Computed values

Formula & Case & Theory & Remark & Result \\
\hline
transformation of H$_2$O plus Ge(OH)(GeH$_3$)$_2$(OGeH$_3$) into GeH$_3$(OH) plus Ge(OH)$_2$(GeH$_3$)$_2$ under aqueous conditions & undissociated molecules at 1 mol/L in pure water, no explicit solvent & r2SCAN-D4/SMD//B3LYP-D4 & checked against only a few measurements & Δ$_r$G(25 °C) -5.3 kJ mol⁻¹ \\
aqueous reaction H4F2N2Si2 (SMILES F[Si]1(F)N[SiH2]N1) + H2O → SiF2(OH)(NHSiH2NH2) & undissociated molecules at 1 mol/L in pure water, no explicit solvent & LC-ωPBE-D3(BJ)/SMD//B3LYP-D4 & checked against only a few measurements & Δ$_r$G(25 °C) -94.6 kJ mol⁻¹ \\
transformation of Si(OH)$_2$(OSiH$_3$)(CH$_2$NH$_2$) plus H$_2$O into Si(OH)$_3$(CH$_2$NH$_2$) plus SiH$_3$(OH) under aqueous conditions & undissociated molecules at 1 mol/L in pure water, no explicit solvent & ωB97M-V/SMD//B3LYP-D4 & checked against only a few measurements & Δ$_r$G(25 °C) 6.6 kJ mol⁻¹; electronic energy of reaction 21.1 kJ mol⁻¹ \\
reaction of Si(OH)$_3$(OSc(OH)$_2$(H$_2$O)) with HF in water to yield Si(OH)$_4$ and ScF(OH)$_2$(H$_2$O) & undissociated molecules at 1 mol/L in pure water, no explicit solvent & ωB97M-V/SMD//B3LYP-D4 & checked against only a few measurements; the continuum hydrates HF too weakly & Δ$_r$G(25 °C) -47.8 kJ mol⁻¹; electronic energy of reaction -34.9 kJ mol⁻¹ \\
the aqueous reaction HF + AlCl2(PH2)(H2O) → PH3 + AlFCl2(H2O) & undissociated molecules at 1 mol/L in pure water, no explicit solvent & PBE0-D3(BJ)/SMD//B3LYP-D4 & checked against only a few measurements; the continuum hydrates HF too weakly & Δ$_r$G(25 °C) -125.9 kJ mol⁻¹ \\
transformation of H$_2$O plus SiH$_2$(OH)$_2$ into SiH(OH)$_3$ plus H$_2$ under aqueous conditions & undissociated molecules at 1 mol/L in pure water, no explicit solvent & LC-ωPBE-D3(BJ)/SMD//B3LYP-D4 & checked against only a few measurements & Δ$_r$G(25 °C) -87.0 kJ mol⁻¹ \\
transformation of H$_2$O$_2$ plus Zr(OH)(OSiH$_3$)$_3$ into Zr(OH)(OOH)(OSiH$_3$)$_2$ plus SiH$_3$(OH) under aqueous conditions & undissociated molecules at 1 mol/L in pure water, no explicit solvent & ωB97M-V/SMD//B3LYP-D4 & checked against only a few measurements & Δ$_r$G(25 °C) 13.3 kJ mol⁻¹; electronic energy of reaction 10.5 kJ mol⁻¹ \\